Calculated properties

At the a dielectric-dependent hybrid + SOC level, the interface of SrZrO3 with LaIn0.5Ga0.5O3, (001) orientation, at the in-plane lattice constant of LaIn0.5Ga0.5O3 shows a valence band offset ΔE$_v$ (positive if lower in the second layer) of -0.559 eV, a computed band gap of the first layer of 5.870 eV and a computed band gap of the second layer of 5.320 eV. According to r2SCAN+rVV10, cubic Ni$_3$Ge(110) deposited on cubic ErNiSb(110) has a smallest cross-interface atomic separation of 2.43 Å and an interfacial dipole of 0.41 eV.